Computed values

Sr₂RuHfO₆ (I4/m, tetragonal)
functional: MACE-MPA-0 (machine-learned potential)
ΔE_f: -2.73 eV/atom

HfHgGa (P6̄m2, hexagonal)
functional: DFT (PBE)
ΔE_f: -0.12 eV/atom

Eu3MnFeC6 (P63/m)
functional: PBE+U
ΔE_f: -0.03 eV/atom

NbN (Fm-3m)
functional: DFT (PBEsol)
remark: doubtful: it includes the strain energy of another functional's geometry
ΔE_f: -1.20 eV/atom
expt.: NbN (phase not stated): formation enthalpy = -59 kcal/mol (298 K)

KLiTa₂O₆ (R32, rhombohedral)
functional: MACE-MPA-0 (machine-learned potential)
ΔE_f: -2.78 eV/atom

VZrS2Se2 (P3m1)
functional: r2SCAN meta-GGA
remark: doubtful: it includes the strain energy of another functional's geometry
ΔE_f: -1.23 eV/atom

Ru4SiPd (P-6m2)
functional: SevenNet-l3i5 (machine-learned potential)
ΔE_f: 0.07 eV/atom

Zr3MoSi4 (Pm)
functional: MACE-MPA-0 (machine-learned potential)
ΔE_f: -0.74 eV/atom

MoReTe₄ (P6̄m2, hexagonal)
functional: r2SCAN meta-GGA
remark: doubtful: it includes the strain energy of another functional's geometry
ΔE_f: -0.04 eV/atom

VMoN2 (P-3m1)
functional: PET-OMat-S (machine-learned potential)
ΔE_f: -0.81 eV/atom

Ta₂O₅ (Pmmn, orthorhombic)
functional: optB88-vdW
ΔE_f: -3.15 eV/atom
expt.: Ta2O5 (phase not stated): formation enthalpy = -486 kcal/mol (298 K)

YZn₅ (P6/mmm, hexagonal)
functional: DFT (PBEsol)
ΔE_f: -0.31 eV/atom

In₃B₅N₈ (Pmm2, orthorhombic)
functional: rev-vdW-DF2
ΔE_f: -0.21 eV/atom

Rb₂NaSbI₆ (P4/mmm, tetragonal)
functional: MACE-MPA-0 (machine-learned potential)
ΔE_f: -1.10 eV/atom

Ca₃BeF₈ (Cmmm, orthorhombic)
functional: AM05
ΔE_f: -3.57 eV/atom

Ir₂PdNiSi₄ (Pm, monoclinic)
functional: DFT (PBE)
ΔE_f: -0.61 eV/atom

Pb₃CoIrO₆ (R3̄c, rhombohedral)
functional: PBE+U
ΔE_f: -1.24 eV/atom

ReRu (P3m1, trigonal)
functional: optB86b-vdW
remark: doubtful: it includes the strain energy of another functional's geometry
ΔE_f: -0.05 eV/atom

NiAg₂Al₅ (Pmm2, orthorhombic)
functional: PET-OMat-S (machine-learned potential)
ΔE_f: -0.10 eV/atom

Pb₃C₂Ge (Imm2, orthorhombic)
functional: PBE+D3(BJ)
remark: doubtful: it includes the strain energy of another functional's geometry
ΔE_f: 1.17 eV/atom

Sc₂LuAlO₆ (P6̄m2, hexagonal)
functional: r2SCAN meta-GGA
ΔE_f: -3.55 eV/atom

Ba₂SrSnH₈ (P4mm, tetragonal)
functional: PBE+D3(BJ)
ΔE_f: -0.36 eV/atom

GeSi₅ (C2/m, monoclinic)
functional: PET-OMat-S (machine-learned potential)
ΔE_f: 0.01 eV/atom

As₄Ga₃AlN₈ (P3m1, trigonal)
functional: PET-OMat-S (machine-learned potential)
ΔE_f: 0.03 eV/atom

W₂S₃Te (P3m1, trigonal)
functional: DFT-LDA
remark: doubtful: it includes the strain energy of another functional's geometry
ΔE_f: -0.71 eV/atom

Y₆ScAlN₈ (C2/m, monoclinic)
functional: DFT (PBE)
remark: doubtful: it includes the strain energy of another functional's geometry
ΔE_f: -1.81 eV/atom

Pb₂ZrNbO₆ (I4mm, tetragonal)
functional: DFT (PBE)
remark: doubtful: it includes the strain energy of another functional's geometry
ΔE_f: -2.20 eV/atom

Li₄Co₄PAs₃ (Amm2, orthorhombic)
functional: DFT (PBE)
remark: doubtful: it includes the strain energy of another functional's geometry
ΔE_f: -0.51 eV/atom

Pb₂ZrTiO₆ (Pmm2, orthorhombic)
functional: r2SCAN meta-GGA
ΔE_f: -2.62 eV/atom

GaHfN₂F (P6̄m2, hexagonal)
functional: DFT-LDA
remark: doubtful: it includes the strain energy of another functional's geometry
ΔE_f: -1.41 eV/atom

CdTi₂SnO₆ (R3, rhombohedral)
functional: DFT (PBEsol)
ΔE_f: -2.33 eV/atom

wurtzite SiC
functional: r2SCAN meta-GGA
remark: doubtful: it includes the strain energy of another functional's geometry
ΔE_f: -0.35 eV/atom
expt.: SiC (phase not stated): formation enthalpy = -65.3 kJ/mol (298 K)